Simulation summary

## TaNbO$_5$ (space group P2/m)
DFT-PBEsol results
mean distance from Nb to its 5 nearest neighbours: 1.921 Å

## HfZrS4 (space group P-3m1), As substituting for S (next to 3 Zr), 1 in 16
optB88-vdW results
remark: doubtful
net spin moment of the cell: 0.310 μB
largest spin moment on one atom: 0.130 μB

## InSc2N3 (space group Immm), (001) surface, 9.6 Å film
DFT (LDA) results
ionization energy: 4.12 eV

## VCoSi (010) surface (space group Pnma), film thickness 8.8 Å
DFT-PBEsol results
mean distance to the nearest neighbour: 2.275 Å
distance between the film's outermost nuclei: 7.477 Å
shortest distance between two atoms: 2.176 Å

## ordered W$_{0.5}$Mo$_{0.5}$GeSi (space group P4mm), Ga-for-Ge substitution (next to 1 Mo, 5 Si and 4 W), x_Ga = 6.25%
DFT-PBEsol results
lattice constant a: 3.249 Å
lattice constant c: 8.028 Å
mean distance from the doped site to its 10 nearest neighbours: 2.672 Å
change in volume per atom: 0.037 %

## r-BN, two-dimensional (2D) nanosheet, 2L
DFT (LDA) results
cleavage energy: 0.16 J/m2

## rutile-type SiO$_2$ (110) surface, film thickness 6.0 Å
SevenNet-0 (machine-learned potential) results
surface energy: 0.93 J/m2
measured: SiO2 (phase not stated): mean surface energy = 0.287 J/m² (surface free energy in vacuo)

## rhombohedral B4C (space group R-3m), Ga substituting for C (2-fold site), 1 in 12
DFT-HSE06 results
computed gap between filled and empty levels: 0.000 eV